DFT results

crystal; symmetry; system; theory; remark; result; measured
Nb2InAlO8; P2; -; GGA-PBEsol; -; "polycrystalline shear modulus in the Voigt-Reuss-Hill approximation 71.29 GPa; Hill-averaged Young's modulus 190.7 GPa; largest normal-mode wavenumber at the simulation cell's Brillouin-zone center 804.4 cm-1; enthalpy of mixing ΔH_mix from the P2/c end members InNbO4 and AlNbO4 27.22 meV/atom; Poisson's ratio (Hill) 0.338; vL (polycrystal) 7.139 km/s"; -
WCaF6; P312; cell parameters taken from SrWF6; GGA-PBEsol; without LO-TO splitting; highest phonon wavenumber at q = 0 (without LO–TO splitting) 597 cm-1; -
KYSTe; R3m; -; GGA-PBEsol; -; "minimum optical phonon frequency ω_min at the Γ point (imaginary modes negative) 97.91 cm-1; average high-frequency dielectric constant 6.339; static refractive index n(0) averaged over directions 2.518; ne − no -0.497"; -
Cu2RhMg; I4/mmm; -; HISS+SOC; -; mean atomic volume 13.6 Å³/atom; -
AlPd2Ta; P4/mmm; -; DFT-LDA; -; mean atomic volume 14.5 Å³/atom; -
ordered Mg0.5Zn0.5Te; P-31m; -; r2SCAN+SOC; -; mean atomic volume 25.1 Å³/atom; -
HfSnGe2; P3m1; -; r²SCAN; -; "crystal density 6.435 g/cm^3; average distance from each atom to its closest neighbor 2.642 angstrom; lattice parameter a 4.327 angstrom; c-axis length 21.13 angstrom; mean Hf-site bond distance (CN = 4) 2.635 angstrom"; -
GaNiLa2C; P4/mmm; -; r2SCAN+rVV10; -; mean atomic volume 21.1 Å³/atom; -
Cd4SnSe5; I-4; ε_biax = +3% in the (001) plane; GGA-PBEsol; -; mean atomic volume 30.1 Å³/atom; -
LaGaSi; P-6m2; -; HSE; -; computed band-gap energy 0.00 eV; -
ordered Ge0.25Si0.75; P2/m; ε_biax = -1% in the (010) plane; PET-OMat-S (machine-learned potential); -; "strain-induced change in total energy 2.376 meV/atom; mean in-plane stress (negative in compression) -1.815 GPa"; -
Al2SrBa2O6; C2/m; -; GGA-PBEsol; -; computed band-gap energy 2.70 eV; -
Ga3CoY2; Cm; -; DFT-LDA; doubtful: it includes the strain energy of another functional's geometry; formation energy from the elements -0.62 eV atom⁻¹; -
AuPt2Ru; P4/mmm; -; LAK; -; formation energy from the elements 0.02 eV atom⁻¹; -
ordered Ga0.4Al0.6P; Cm; cell parameters taken from Ga2Al3As5; DFT-LDA; -; computed band-gap energy 1.54 eV; -
TiNbMoCu; F-43m; -0.5% biaxial strain in the (001) plane; PET-MAD-S 1.6 (machine-learned potential); -; minimum optical phonon frequency ω_min at the Γ point (imaginary modes negative) 166.9 cm-1; -
cubic AlN; F-43m; -2% uniaxial deformation along [110]; r²SCAN; -; computed band-gap energy 3.80 eV; unstrained AlN (zincblende, F-43m): band gap 5.34 eV
AlIn3P2N2; Pmm2; -; GGA-PBEsol; -; mean atomic volume 18.5 Å³/atom; -
Sn2AgCuSc2S6; Cm; -; r2SCAN+rVV10; doubtful: the cell and its end members may not have kept one structure; enthalpy of mixing ΔH_mix from the Cmc21 end members ScCuSnS3 and ScAgSnS3 18.76 meV/atom; -
TiZnB; P-3m1; -; MACE-MPA-0 (machine-learned potential); -; "c44 34.20 GPa; Poisson's ratio (Hill) 0.295; vL (polycrystal) 6.027 km/s; polycrystalline transverse sound velocity 3.251 km/s; Debye temperature (elastic) 464.1 K"; -
As4Se3; R-3m; -; MACE-MPA-0+D3(BJ) (machine-learned potential); -; "polycrystalline shear modulus in the Voigt-Reuss-Hill approximation 24.67 GPa; Hill-averaged Young's modulus 64.17 GPa; c11 109.9 GPa; c12 41.07 GPa; c13 41.28 GPa; c33 52.11 GPa"; -
IrLiO2; R-3m; -; HSE; -; bulk modulus K 133 GPa; -
AlBiO3; R-3c; -; GGA-PBEsol; -; mean atomic volume 10.7 Å³/atom; -
Zr2TaIr; P42/mmc; -; HSEsol; -; mean atomic volume 18.1 Å³/atom; -